First-principles data

With r2SCAN+rVV10, we obtain for amorphous Si65Al13Y13B9 oxide (remark: a learned potential made the glass; this method failed its lab check; its conductivities tend to be low) a Allen-Feldman thermal conductivity at 300 K of 0.815 W/(m K) and a thermal diffusivity at 300 K of 0.445 mm²/s.

With r2SCAN+rVV10, we obtain for amorphous As20Ga15Ge9Te56 (remark: a learned potential made the glass; this method failed its lab check; its conductivities tend to be low) a Allen-Feldman thermal conductivity at 300 K of 0.132 W/(m K) and a thermal diffusivity at 300 K of 0.108 mm²/s.

Calculations on amorphous SiBPOx (Si:B:P = 51:37:12) with r2SCAN+rVV10 (remark: a learned potential made the glass; this method failed its lab check; its conductivities tend to be low) yield a Allen-Feldman thermal conductivity at 300 K of 0.767 W/(m K) and a thermal diffusivity at 300 K of 0.458 mm²/s.

With r2SCAN+rVV10, we obtain for amorphous Si85N15 at 2.255 g/cm³ (remark: a learned potential made the glass; this method failed its lab check; its conductivities tend to be low) a Allen-Feldman thermal conductivity at 300 K of 0.744 W/(m K) and a thermal diffusivity at 300 K of 0.448 mm²/s.

With r2SCAN+rVV10, we obtain for amorphous ZnWGaOx (Zn:W:Ga = 65:20:15) (remark: a learned potential made the glass; this method failed its lab check; its conductivities tend to be low) a Allen-Feldman thermal conductivity at 300 K of 0.615 W/(m K) and a thermal diffusivity at 300 K of 0.253 mm²/s.

With r2SCAN+rVV10, we obtain for amorphous Sn–Ge–Se (12 at.% Sn, 21 at.% Ge and 67 at.% Se) (remark: a learned potential made the glass; this method failed its lab check; its conductivities tend to be low) a Allen-Feldman thermal conductivity at 300 K of 0.147 W/(m K) and a thermal diffusivity at 300 K of 0.114 mm²/s.

With r2SCAN+rVV10, we obtain for amorphous InHfZnOx (In:Hf:Zn = 57:25:18) (remark: a learned potential made the glass; this method failed its lab check; its conductivities tend to be low) a Allen-Feldman thermal conductivity at 300 K of 0.783 W/(m K) and a thermal diffusivity at 300 K of 0.311 mm²/s.

With r2SCAN+rVV10, we obtain for amorphous zirconium yttrium oxide (Y/(Zr+Y) = 0.09) (remark: a learned potential made the glass; this method failed its lab check; its conductivities tend to be low) a Allen-Feldman thermal conductivity at 300 K of 1.08 W/(m K) and a thermal diffusivity at 300 K of 0.420 mm²/s.